DFT results

At the a mean-field microkinetic model on r²SCAN+rVV10//rev-vdW-DF2 (worse than guessing on published processes) level, thermal ALD cycle Ru(CH₂CHCHCH₂)(CO)₃/purge/O₂/purge/CH₃OH/purge for Ru growth on Ru(0001) (doses: 10 Pa for 2 s then 100 Pa for 10 s then 100 Pa for 10 s, with 5 s purges) (remark: this model missed its lab check; the precursor already loosens a ligand as it lands; the model has no sink for the precursor's carbon, so any that stays limits growth) shows a lower limit of the ALD temperature window (scanned from 50 to 400 °C) of 100 °C.
According to a mean-field microkinetic model on rev-vdW-DF2 (worse than guessing on published processes), Ir-on-Ir(111) thermal ALD (precursor: Ir(acac)(CO)₂, first co-reactant: O₂, second co-reactant: CH₃OH) (doses: 10 Pa for 2 s then 100 Pa for 10 s then 100 Pa for 10 s, with 5 s purges, acac: acetylacetonate) (remark: this model missed its lab check; the model has no sink for the precursor's carbon, so any that stays limits growth; rests on which adsorbates are assumed to crowd each other; the precursor may go on decomposing, so the real window may end far lower; the film may be impure) has a lower limit of the ALD temperature window (scanned from 50 to 400 °C) of 175 °C.
At the a mean-field microkinetic model on r²SCAN+rVV10//rev-vdW-DF2 (worse than guessing on published processes) level, Rh growth on Rh(111) by thermal ALD, half-cycle A: RhF₆, half-cycle B: CH₃CH₂OH (doses: 10 Pa for 2 s then 100 Pa for 10 s, with 5 s purges) (remark: this model missed its lab check; saturation is unsure, as dense layers rebuild the surface; the slab's lower magnetic state isn't used; near this end, may be a numerical spike; near this end, the outcome rests on a by-product's vapour pressure, which is very unsure) shows a lower limit of the ALD temperature window (scanned from 50 to 400 °C) of 175 °C.
At the a mean-field microkinetic model on rev-vdW-DF2 (worse than guessing on published processes) level, thermal ALD of Mo on Mo(321) from Mo(CH2CHCH2)Cp(CO)2, then O3 (doses: 10 Pa for 2 s then 100 Pa for 10 s, with 5 s purges) (remark: this model missed its lab check; every site acts as a step edge in the model; the precursor already loosens a ligand as it lands; the model has no sink for the precursor's carbon, so any that stays limits growth; saturation is unsure, as dense layers rebuild the surface; rests on which adsorbates are assumed to crowd each other; the precursor may go on decomposing, so the real window may end far lower; the film may be impure; by-products leave only because the model's crowding weakens their binding) shows a lower limit of the ALD temperature window (scanned from 50 to 400 °C) of 300 °C.
At the a mean-field microkinetic model on r²SCAN+rVV10//rev-vdW-DF2 (worse than guessing on published processes) level, thermal ALD of RhSi on Si-terminated MnP-type RhSi(011) (axes b < a < c) from [RhCl(PF3)2]2, then Si3H8 (doses: 10 Pa for 2 s then 100 Pa for 10 s, with 5 s purges) (remark: this model missed its lab check; growth from the precursor alone may be false; some by-products' volatility is assumed; saturation is unsure, as dense layers rebuild the surface; a dose's limit may be the assumed depth at some temperatures) shows a lower limit of the ALD temperature window (scanned from 50 to 400 °C) of 375 °C and a maximum deposition temperature within the ALD window, scanned from 50 to 400 °C of 400 °C.